First-principles data

According to harmonic transition-state theory on rev-vdW-DF2, SiF4(a) → SiF3(a) + F(a) on the Ir(111) facet (remark: this method missed its lab check on barriers) has a log10 of the rate constant of the forward reaction in s⁻¹ at 200 °C of 1.5, a log10 of the rate constant of the forward reaction in s⁻¹ at 300 °C of 3.3, a log10 of the rate constant of the forward reaction in s⁻¹ at 400 °C of 4.6, a log₁₀(k_−1/s⁻¹), reverse step, per site with θ = 1 for each reacting adsorbate, T = 300 °C of 7.8 and a log₁₀ of the surface reaction probability per collision from the gas phase at 300 °C of -9.9.
At the harmonic transition-state theory on optB88-vdW//rev-vdW-DF2 level, SiH3I* ⟶ SiH3* + I* at the Si-terminated (011) facet of RhSi (MnP structure type, lattice constants b < a < c) (remark: the same calculation in rev-vdW-DF2 missed its lab check on barriers; a pose with a barely broken bond is lower; no saddle was found on the path) shows a log10 of the rate constant of the forward reaction in s⁻¹ at 200 °C of 12.4, a log10 of the rate constant of the forward reaction in s⁻¹ at 300 °C of 12.8 and a log10 of the rate constant of the forward reaction in s⁻¹ at 400 °C of 13.1.
At the harmonic transition-state theory on RPBE//rev-vdW-DF2 level, the reaction C2H6* → 2 CH3* on Ni-terminated δ-Ni2Si(100) (axes b < a < c) shows a log10 of the rate constant of the forward reaction in s⁻¹ at 200 °C of -9.4, a log10 of the rate constant of the forward reaction in s⁻¹ at 300 °C of -5.6, a log10 of the rate constant of the forward reaction in s⁻¹ at 400 °C of -3.0, a log₁₀(k_−1/s⁻¹), reverse step, per site with θ = 1 for each reacting adsorbate, T = 300 °C of -0.1 and a log₁₀ of the surface reaction probability per collision from the gas phase at 300 °C of -21.3.
According to harmonic transition-state theory on rev-vdW-DF2, scission of AlI2* into AlI* and I* on γ-TiAl(110) terminated by Al (remark: this method missed its lab check on barriers) has a log10 of the rate constant of the forward reaction in s⁻¹ at 200 °C of 10.1, a log10 of the rate constant of the forward reaction in s⁻¹ at 300 °C of 10.5, a log10 of the rate constant of the forward reaction in s⁻¹ at 400 °C of 10.8 and a log₁₀(k_−1/s⁻¹), reverse step, per site with θ = 1 for each reacting adsorbate, T = 300 °C of 11.8.
According to harmonic transition-state theory on RPBE//rev-vdW-DF2, *Al(CH3)2Cl + *IrF6 → *Al(CH3)2ClF + *IrF5 on the mixed Al/Ir-terminated IrAl(110) surface (remark: the surface itself rearranges; further bonds break past the saddle) has a log10 of the forward rate constant in s⁻¹ at 200 °C, per site at unit coverages of 10.1, a log10 of the forward rate constant in s⁻¹ at 300 °C, per site at unit coverages of 10.5 and a log10 of the forward rate constant in s⁻¹ at 400 °C, per site at unit coverages of 10.9.
According to harmonic transition-state theory on RPBE//rev-vdW-DF2, breakdown of AlH(CH3)Cl already adsorbed on Al-terminated θ-CuAl2(001) into co-products AlHCl* and CH3* has a log10 of the rate constant of the forward reaction in s⁻¹ at 200 °C of 5.4, a log10 of the rate constant of the forward reaction in s⁻¹ at 300 °C of 6.5, a log10 of the rate constant of the forward reaction in s⁻¹ at 400 °C of 7.4, a log₁₀(k_−1/s⁻¹), reverse step, per site with θ = 1 for each reacting adsorbate, T = 300 °C of 7.2 and a log₁₀ of the surface reaction probability per collision from the gas phase at 300 °C of -1.2.
According to harmonic transition-state theory on r2SCAN+rVV10//rev-vdW-DF2, the reaction Ni(CH2CHCH2)(Cp)* + H* → Ni(CH2CHCH2)* + CpH* on Ni/Si-terminated NiSi(111) (remark: the same calculation in rev-vdW-DF2 missed its lab check on barriers; the path may rise further; the barrier may be far too high, as the path may not begin at the reactant's lowest pose; only an estimate, as no saddle converged) has a log10 of the forward rate constant in s⁻¹ at 200 °C, per site at unit coverages of -5.8, a log10 of the forward rate constant in s⁻¹ at 300 °C, per site at unit coverages of -2.5, a log10 of the forward rate constant in s⁻¹ at 400 °C, per site at unit coverages of -0.2 and a log₁₀(k_−1/s⁻¹), reverse step, per site with θ = 1 for each reacting adsorbate, T = 300 °C of -19.1.
At the harmonic transition-state theory on rev-vdW-DF2 level, the reaction MoOF4* → MoOF3* + F* on Mo(111) (remark: this method missed its lab check on barriers; it probably has a faster way to split) shows a log10 of the rate constant of the forward reaction in s⁻¹ at 200 °C of 12.2, a log10 of the rate constant of the forward reaction in s⁻¹ at 300 °C of 12.3, a log10 of the rate constant of the forward reaction in s⁻¹ at 400 °C of 12.4, a log₁₀(k_−1/s⁻¹), reverse step, per site with θ = 1 for each reacting adsorbate, T = 300 °C of 1.5 and a log₁₀ of the surface reaction probability per collision from the gas phase at 300 °C of 0.0.